Calculated properties

According to r2SCAN, of the electrons alone, at long wavelengths, Ca3WO6 [P21/c, No. 14] has a RI of 2.011 and a birefringence magnitude of 0.038.